With r2SCAN+rVV10, harmonic, we obtain for B$_2$O$_3$ [Cc] a lowest optical phonon at Γ (negative if imaginary) by r2SCAN of 47 cm⁻¹, a highest phonon at Γ without the LO shift by r2SCAN of 1307 cm⁻¹, a lowest phonon among the waves that double the cell (negative if imaginary) by r2SCAN of 31 cm⁻¹, a most imaginary phonon (negative, or 0 if there is none) by r2SCAN of 0 cm⁻¹, a top of the phonon spectrum by r2SCAN of 1619 cm⁻¹ and a mean phonon frequency by r2SCAN of 710 cm⁻¹.

With r2SCAN, harmonic, we obtain for NaTm2AgTe4 [C2/m] (element: Ag) a lowest optical phonon at Γ (negative if imaginary) by r2SCAN of 20 cm⁻¹, a highest phonon at Γ without the LO shift by r2SCAN of 161 cm⁻¹, a lowest phonon among the waves that double the cell (negative if imaginary) by r2SCAN of 9 cm⁻¹, a most imaginary phonon (negative, or 0 if there is none) by r2SCAN of 0 cm⁻¹, a top of the phonon spectrum by r2SCAN of 174 cm⁻¹ and a mean phonon frequency by r2SCAN of 91 cm⁻¹.